[DFT-r2SCAN] LiPbOBr [Pnma]: formation enthalpy = -1.52 eV per atom
[DFT-r2SCAN] FeAsP [Pmn21]: bulk elastic modulus = 167 GPa
[DFT-r2SCAN] Sr2ZnZrO5 [Ima2]: crystal density = 5.19 g/cm3, signed distance to the hull of all other phases (positive above) = 35 meV atom⁻¹, crystal binding energy relative to isolated atoms = 5.77 eV per atom
[DFT-r2SCAN] BaCoF6 [R-3m]: volume = 13.5 Å³ per atom